Formula & System & Theory & Remark & Result \\
\hline
atomic H on the Si-terminated tetragonal MoSi2(112) surface & H coverage 9.7 atoms/nm² (8 per cell), most weakly bound adatom at its most stable site, the rest staying adsorbed & rev-vdW-DF2 & - & height of H above the clean surface's top atoms 0.57 Å; distance from H to the nearest Mo 1.76 Å; distance from H to the nearest Si 1.94 Å; distance from H to the nearest other H of the layer 2.27 Å; Bader charge of H -0.32 e \\
atomic H adsorbate on the Si-terminated Mo$_3$Si (110) facet & 1.5 hydrogen atoms per square nanometre, energetically most favourable site & rev-vdW-DF2 & - & height of H above the clean surface's top atoms 1.27 Å; distance from H to the nearest Mo 1.73 Å; Bader charge of H -0.29 e \\
H_ad on the (100) face of Rh & 1.7 hydrogen atoms per square nanometre, energetically most favourable site & rev-vdW-DF2 & - & height of H above the clean surface's top atoms 1.16 Å; distance from H to the nearest Rh 1.77 Å; Bader charge of H -0.14 e \\
H absorbed interstitially just under the Si-terminated PtSi(011) surface & axes b < a < c, 1.3 H atoms/nm², most stable site up to 2.37 Å deep & rev-vdW-DF2 & a host atom moved far off its site & height of H above the clean surface's top atoms -2.45 Å; distance from H to the nearest Pt 1.78 Å; distance from H to the nearest Si 2.20 Å; Bader charge of H -0.03 e \\
subsurface interstitial H under the Ir(111) surface & the most weakly bound atom of an adsorbed layer of 10.3 H atoms/nm² (6 per cell), with the others left on the surface, most stable site up to 2.15 Å deep & rev-vdW-DF2 & metastable, as a structure with another adatom moved lies lower & height of H above the clean surface's top atoms -1.22 Å; distance from H to the nearest Ir 1.66 Å; distance from H to the nearest other H of the layer 2.85 Å; Bader charge of H -0.04 e \\
atomic H on the stepped Ru(10-15) surface & 1.0 hydrogen atoms per square nanometre, energetically most favourable site & rev-vdW-DF2 & - & height of H above the clean surface's top atoms 1.05 Å; distance from H to the nearest Ru 1.81 Å; Bader charge of H -0.26 e \\
substitutional H at a site 4.4 Å below the W(110) surface & H sits at the side of the vacancy, whose formation is included & rev-vdW-DF2 & - & height of H above the clean surface's top atoms -4.62 Å; displacement of H from the lattice site 1.32 Å; distance from H to the nearest W 1.91 Å; Bader charge of H -0.35 e; largest displacement of a host atom 0.08 Å \\
the transition state for diffusion of H into the Si-terminated CoSi2(111) surface & the most weakly bound atom of an adsorbed layer of 10.1 H atoms/nm² (5 per cell), with the others left on the surface, between its most stable site up to 2.58 Å deep and that 2.58 to 5.16 Å deep & rev-vdW-DF2 & - & height of H above the clean surface's top atoms -3.78 Å; distance from H to the nearest Co 1.59 Å; distance from H to the nearest Si 1.64 Å; distance from H to the nearest other H of the layer 5.03 Å; Bader charge of H -0.60 e \\
H absorbed interstitially just under the Al-terminated RuAl(100) surface & most stable subsurface site at depths of 2.15 to 4.3 Å, 1.4 H per nm² & rev-vdW-DF2 & - & height of H above the clean surface's top atoms -3.65 Å; distance from H to the nearest Ru 1.68 Å; distance from H to the nearest Al 1.84 Å; Bader charge of H -0.52 e \\
subsurface interstitial H under the Si-terminated IrSi(011) surface & axes b < a < c, 1.3 H atoms/nm², most stable site 2.15 to 4.3 Å deep & rev-vdW-DF2 & - & height of H above the clean surface's top atoms -4.56 Å; distance from H to the nearest Ir 1.81 Å; Bader charge of H -0.05 e \\
subsurface interstitial H under the Pt(111) surface & 2.1 H atoms/nm², most stable site up to 2.15 Å deep & rev-vdW-DF2 & - & height of H above the clean surface's top atoms -1.29 Å; distance from H to the nearest Pt 1.66 Å; Bader charge of H 0.05 e \\
subsurface interstitial H under the Ru/Si-terminated CsCl-type RuSi(110) surface & the most weakly bound atom of an adsorbed layer of 9.6 H atoms/nm² (7 per cell), with the others left on the surface, most stable site 2.15 to 4.3 Å deep & rev-vdW-DF2 & - & height of H above the clean surface's top atoms -3.61 Å; distance from H to the nearest Ru 1.69 Å; distance from H to the nearest Si 1.82 Å; distance from H to the nearest other H of the layer 5.29 Å; Bader charge of H -0.33 e \\
atomic H on the Si-terminated MnP-type RhSi(011) surface & axes b < a < c, 1.3 H atoms/nm², most stable site & rev-vdW-DF2 & - & height of H above the clean surface's top atoms 0.53 Å; distance from H to the nearest Rh 1.74 Å; Bader charge of H -0.12 e \\
interstitial hydrogen just below the palladium (100) surface & most stable subsurface site at depths of 2.15 to 4.3 Å, 1.6 H per nm² & rev-vdW-DF2 & - & height of H above the clean surface's top atoms -3.86 Å; distance from H to the nearest Pd 1.97 Å; Bader charge of H -0.01 e \\
interstitial H atom beneath the tetragonal WSi$_2$(112) surface with Si termination & most stable subsurface site at depths of 2.15 to 4.3 Å, 1.2 H per nm² & rev-vdW-DF2 & - & height of H above the clean surface's top atoms -3.57 Å; distance from H to the nearest Si 1.77 Å; distance from H to the nearest W 1.84 Å; Bader charge of H -0.56 e \\
the transition state for diffusion of H into the Cu(100) surface & 1.7 H atoms/nm², between its most stable site up to 2.15 Å deep and that 2.15 to 4.3 Å deep & rev-vdW-DF2 & - & height of H above the clean surface's top atoms -2.24 Å; distance from H to the nearest Cu 1.61 Å; Bader charge of H -0.21 e \\
the transition state for diffusion of H into the Ni-terminated δ-Ni2Si(100) surface & axes b < a < c, 1.9 H atoms/nm², between its most stable site up to 2.15 Å deep and that 2.15 to 4.3 Å deep & rev-vdW-DF2 & - & height of H above the clean surface's top atoms -3.08 Å; distance from H to the nearest Ni 1.54 Å; distance from H to the nearest Si 1.82 Å; Bader charge of H -0.27 e \\
H in-diffusion saddle point at the (110)-oriented Mo surface & between the most stable adsorbed and absorbed (≤ 2.15 Å deep) states of H, at 1.8 atoms/nm² & rev-vdW-DF2 & - & height of H above the clean surface's top atoms -0.80 Å; distance from H to the nearest Mo 1.80 Å; Bader charge of H -0.44 e \\
H penetration TS at NiSi(111) (Ni/Si-terminated) & axes b < a < c, 1.3 H atoms/nm², between its most stable site on the surface and that up to 2.15 Å deep & rev-vdW-DF2 & - & height of H above the clean surface's top atoms -0.99 Å; distance from H to the nearest Ni 1.54 Å; distance from H to the nearest Si 1.79 Å; Bader charge of H -0.35 e \\
H penetration TS at NiAl(110) (Al/Ni-terminated) & weakest-bound H_ads of 7 per cell (10.0 atoms nm⁻²), between its minimum-energy sites on the surface and in the first 2.15 Å below, coadsorbates staying on the surface & rev-vdW-DF2 & - & height of H above the clean surface's top atoms -1.22 Å; distance from H to the nearest Ni 1.58 Å; distance from H to the nearest Al 1.78 Å; distance from H to the nearest other H of the layer 2.56 Å; Bader charge of H -0.60 e \\
H absorbed interstitially just under the Si-terminated NiSi$_2$(111) surface & most stable subsurface site at depths of 2.58 to 5.16 Å, 2.0 H per nm² & rev-vdW-DF2 & - & height of H above the clean surface's top atoms -5.12 Å; distance from H to the nearest Si 1.76 Å; Bader charge of H -0.50 e \\
H in place of one Al atom 4.9 Å below the Al/Sc-terminated Al3Sc(111) surface & H sits at the side of the vacancy, whose formation is included & rev-vdW-DF2 & - & height of H above the clean surface's top atoms -3.90 Å; displacement of H from the lattice site 1.39 Å; distance from H to the nearest Al 1.82 Å; distance from H to the nearest Sc 2.10 Å; Bader charge of H -0.75 e; largest displacement of a host atom 0.16 Å \\